Simulation summary

Formula & Symmetry & Case & Theory & Remark & Result \\
\hline
ScBaNaSi$_2$O$_7$ & No. 11 & - & r²SCAN+D3(BJ)-ATM & - & formation energy per atom -3.24 eV atom⁻¹ \\
ZrV2O7 & Pa-3 & Br substituting for O (next to 1 V), 1 in 28 & DFT (PBEsol) & doubtful: the moment doesn't fit the electron count, so bands are partly filled on this k-mesh & net spin magnetization integrated over the cell 0.869 μB; largest atomic spin magnetic moment 0.326 μB \\
intermetallic Mo$_6$Ag & No. 69 & (001)-oriented surface, 15.8 Å slab & r2SCAN meta-GGA & - & vacuum work function 4.60 eV \\
Mo$_6$Ta$_6$S$_{11}$NSe$_{12}$ & - & isolated sheet & optB86b-vdW & doubtful & vacuum work function 5.93 eV \\
cesium rhodium oxide (Cs$_4$RhO$_4$) & No. 87 & (100)-oriented surface, 17.2 Å slab & DFT (PBEsol) & not the ground state & largest atomic spin magnetic moment 1.362 μB \\
ordered InP$_{0.25}$Sb$_{0.75}$ & No. 160 & (11$\bar{2}$0)-oriented surface, 11.2 Å slab & r²SCAN+D3(BJ) & - & E$_{vac}$ − E$_{CBM}$ 4.02 eV \\
intermetallic Fe$_4$CoPd$_2$Ni & No. 99 & - & EAM (force field) & doubtful: it relaxed to a cell whose proportions differ from the given one's by over 8% & B$_0$ 162 GPa \\
C$_3$Se$_2$Cl$_4$ & No. 11 & neutral chlorine monovacancy (VCl) (site 3 of 3), 36-atom simulation cell & HSE06+D3(BJ) & - & theoretical largest energy gap near the Fermi level 2.110 eV; theoretical highest occupied to lowest unoccupied eigenvalue gap 2.110 eV; net spin magnetization integrated over the cell 1 μB; largest atomic spin magnetic moment 0.376 μB \\
ScAu5 & P-62m & - & r²SCAN+SOC & - & theoretical E$_g$ 0.00 eV \\
silver bismuth antimonide (Ag$_4$BiSb) & No. 216 & neutral nitrogen at an interstitial site (N$_{\mathrm{i}}$), 24-atom simulation cell & r2SCAN meta-GGA & - & density of states within about 0.4 eV of the Fermi energy 0.332 states/eV per atom \\
rhodium nickel selenide (RhNi$_3$Se$_8$) & No. 164 & neutral nickel self-interstitial (Ni$_{\mathrm{i}}$), 36-atom simulation cell & SG4 & - & density of states within about 0.4 eV of the Fermi energy 0.476 states/eV per atom \\
barium strontium silicide (BaSrSi) & No. 62 & (100)-oriented surface, 4.2 Å slab & DFT (PBEsol) & - & E$_{vac}$ − E$_{CBM}$ 2.05 eV \\